Simulation summary

When a (100)-oriented surface of Ti2LiS4 (C2/m) is calculated with the study of adsorption in HSE06+D4 (starting from r²SCAN's structures), the adsorption energy of OH by HSE06+D4 is 1.13 eV, the adsorption energy of Cl by HSE06+D4 is -0.11 eV and the adsorption energy of Cl less that of OH by HSE06+D4 is -1.23 eV.

We ran the study of adsorption in HSE06+D4 (starting from r²SCAN's structures) on a (11-2)-oriented surface of Ru2Y5O12 (C2/m) and found that its adsorption energy of OH by HSE06+D4 is 0.65 eV.

When a (100)-oriented surface of VBO4 (I-4) is calculated with the study of adsorption in HSE06+D4 (starting from r²SCAN's structures), the adsorption energy of OH by HSE06+D4 is 2.38 eV.

We ran the study of adsorption in HSE06+D4 (starting from r²SCAN+rVV10's structures) on a (0001)-oriented surface of In3Se4 (R-3m) and found that its adsorption energy of OH by HSE06+D4 is 0.93 eV.

We ran the study of adsorption in HSE06+D4 (starting from r²SCAN's structures) on a (0001)-oriented surface of AlFeO3 (R-3) and found that its adsorption energy of OH by HSE06+D4 is 1.22 eV.

We ran the study of adsorption in HSE06+D4 (starting from r²SCAN's structures) on a (100)-oriented surface of NiZnGeO4 (Pnma) and found that its adsorption energy of OH by HSE06+D4 is 1.55 eV.

When a (10-1)-oriented surface of brannerite-type Ti2ThO6 (slab: large) is calculated with the study of adsorption in HSE06+D4 (starting from r²SCAN's structures), the adsorption energy of OH by HSE06+D4 is 1.669 eV.

We ran the study of adsorption in HSE06+D4 (starting from r²SCAN's structures) on a (101)-oriented surface of Nb2TiZnO8 (P2) and found that its adsorption energy of OH by HSE06+D4 is 0.577 eV.

When a (110)-oriented surface of V3NbO8 (Cm) is calculated with the study of adsorption in HSE06+D4 (starting from r²SCAN's structures), the adsorption energy of OH by HSE06+D4 is -0.73 eV.